Computed values

Task: estimate the DFT-PBEsol result for a substitutional iodine impurity at the selenium site (site 3 of 4) in a sheet of PtSSe (substitution level 1/12).
Answer: substitution energy 0.91 eV

Task: estimate the PET-OMat-S+D3(BJ) (machine-learned potential) result for a substitutional gallium impurity at the germanium site in Hf3GeO8 [I-42m, No. 121] (substitution level 1/4).
Answer: substitution energy 0.91 eV

Q: What does DFT (LDA) give for a substitutional germanium impurity at the arsenic site (next to 4 In) in In3AlP3As [R3m, No. 160] (substitution level 1/6) (remark: doubtful: it includes the strain energy of another functional's geometry)?
A: The substitution energy is 1.14 eV.

Task: estimate the DFT-r2SCAN result for P substituting for C (next to 3 Hf, 2 Nb and 1 Ta) in Hf3Ta2NbC6 [P-1] (1 in 12).
Answer: substitution energy 1.48 eV

Task: estimate the DFT-HSE06 result for a substitutional silicon impurity at the aluminum site (next to 6 Al and 8 Ru) in Ru3AuAl4 [Pmmm, No. 47] (substitution level 1/16).
Answer: substitution energy 0.20 eV

Task: estimate the DFT (LDA) result for a substitutional tin impurity at the phosphorus site (site 2 of 2) in ordered InP0.6As0.4 [C2/m, No. 12] (substitution level 1/9) (remark: doubtful: it includes the strain energy of another functional's geometry).
Answer: substitution energy 0.50 eV

Q: What does DFT-PBEsol give for a substitutional tantalum impurity at the chromium site in CrAuSe4 [P2/m, No. 10] (substitution level 1/4)?
A: The substitution energy is -0.08 eV.

Task: estimate the BEEF-vdW result for P substituting for As in Ca4NAsTe [Cmcm] (1 in 4) (remark: doubtful: it includes the strain energy of another functional's geometry).
Answer: substitution energy 0.21 eV

Q: What does DFT-PBEsol give for Te substituting for Sb in BaMg2SbBi [P3m1] (1 in 9)?
A: The substitution energy is -0.28 eV.

Q: What does DFT (LDA) give for a substitutional zinc impurity at the platinum site in La2ScPt2 [P4/mbm, No. 127] (substitution level 1/12) (remark: doubtful: it includes the strain energy of another functional's geometry)?
A: The substitution energy is 1.97 eV.

Task: estimate the DFT-r2SCAN result for a substitutional magnesium impurity at the bismuth site (site 1 of 2) in Sr2Bi2O5 [P21/m, No. 11] (substitution level 1/8).
Answer: substitution energy -0.31 eV

Q: What does DFT-r2SCAN give for a substitutional aluminum impurity in Nb (niobium) (substitution level 1/32)?
A: The substitution energy is -0.86 eV.

Task: estimate the DFT-HSE06 result for a substitutional ruthenium impurity at the iridium site in ZrIr2Zn [Fm-3m, No. 225] (substitution level 1/16).
Answer: substitution energy 0.29 eV

Q: What does r2SCAN+SOC give for a substitutional gallium impurity at the germanium site in TiIrGe [P-62c, No. 190] (substitution level 1/12) (remark: doubtful: it includes the strain energy of another functional's geometry)?
A: The substitution energy is -0.14 eV.

Q: What does DFT-PBEsol give for a substitutional oxygen impurity at the nitrogen site (next to 4 Hf and 2 Zr) in HfZr3TiN5 [I4mm, No. 107] (substitution level 1/25)?
A: The substitution energy is -1.14 eV.

Task: estimate the r2SCAN+rVV10 result for Te substituting for S (2-fold site) in PdGeS2Se [C2/m] (1 in 12).
Answer: substitution energy 0.82 eV